According to r²SCAN, Sc₃SiC (#127) has a states at the Fermi level per eV per atom of its element (Sc 3d) of 0.76, a states at the Fermi level per eV per atom of its element (Si 3p) of 0.013 and a states at the Fermi level per eV per atom of its element (C 2p) of 0.028. According to r²SCAN, LaRuGa₃ (#221) has a states at the Fermi level per eV per atom of its element (La 5d) of 0.48, a states at the Fermi level per eV per atom of its element (La 4f) of 0.094, a states at the Fermi level per eV per atom of its element (Ru 4d) of 0.34, a states at the Fermi level per eV per atom of its element (Ga 4s) of 0.002 and a states at the Fermi level per eV per atom of its element (Ga 4p) of 0.095.